## TbCo4B4 [P42/nmc]
DFT-PBE results
remark: 4f moments left out
net magnetic moment: 0.00 μB/atom